Calculated properties

Task: estimate the PBEsol result for the band of the antisymmetric N-C stretch of CH3 bonded to N (the higher in wavenumber of 2 such; one mode per cell) at the reacting site after the step O-H* + SiMe2(NMe2)2 → O-SiMe(NMe2)2* + CH4 on SiO2(101) (α-cristobalite, 4.9 single silanols/nm²) (A_cell = 1.6 nm²) (remark: not checked against measurements; the product may have lower forms).
Answer: surface-normal component of the infrared intensity per cell 15 km/mol